Simulation summary

formula; space group; system; theory; VBM depth below vacuum [eV]
K2SrZn2S4; C2/m; (010) surface, 8.0 Å film; r2SCAN+D3(BJ)-ATM; 4.20